First-principles data

With optB86b-vdW, we obtain for orthorhombic ThPa2Te9 in Pbcn a formation enthalpy of -0.81 eV/atom.

Calculations on tetragonal TiNb2Mo2Tc2 in I4/mmm with r²SCAN yield a net magnetization of 0.00 Bohr magnetons per atom.

With r²SCAN, we obtain for tetragonal Rb2AgTaO4(211) in P4/mmm a surface formation energy of 0.62 J/m2.

With r²SCAN, we obtain for CaEr3Ir7Si7 in P4/nmm a ΔE vs. competing phases of 8 meV atom⁻¹.

With r²SCAN, we obtain for C15 LaRh2 in Fd-3m a net magnetization of 0.00 Bohr magnetons per atom.

With r²SCAN, we obtain for tetragonal LaCo3Al3(001) in P4/nmm a workfunction of 2.40 eV.

With r²SCAN, we obtain for tetragonal Ti4MoN4 in I4/m (face: (0 0 1)) a contribution of {001} to the surface area of the equilibrium crystal shape (ECS) of 34 %.

Calculations on monoclinic Cs7AsTe2 in P21/m with r²SCAN+rVV10 yield a formation enthalpy of -0.93 eV/atom.

With r²SCAN, we obtain for orthorhombic CoRhSi in Pnma a bulk modulus B of 221 GPa.

Calculations on tetragonal TiTaC2 in I41/amd with r²SCAN yield a net magnetization of 0.00 Bohr magnetons per atom.

With r²SCAN+rVV10, we obtain for YI3 in R-3 (no spin) a theoretical band-gap energy of 3.09 eV.

With r²SCAN, we obtain for monoclinic Pd3AuS4(001) in P2/m (slab: large) a DFT-r2SCAN OH adsorption energy of 0.49 eV, a DFT-r2SCAN OOH adsorption energy of 3.78 eV and a r2SCAN adsorption energy difference (OH minus OOH) of -3.28 eV.

Calculations on triclinic Hf5W3O19 in P-1 with r²SCAN yield a bulk modulus B of 126 GPa.

With G₀W₀@HSE06 (with r²SCAN's spin-orbit coupling added), we obtain for rhombohedral CsVF6 in R-3 (start: HSE06) a lowest direct HSE06+G0W0 bandgap with SOC of 7.22 eV and a smallest vertical gap relative to the band gap Eg, both from HSE06-based G₀W₀ with spin-orbit effects included of 0.03 eV.

With r²SCAN+U, we obtain for Ni9MnO10 in C2/m a mass density of 6.63 g cm⁻³ and a ΔE vs. competing phases of 5 meV atom⁻¹.

With r²SCAN+rVV10, we obtain for CuBeGaSe3 in P21 a V/N of 20.0 Å3/atom.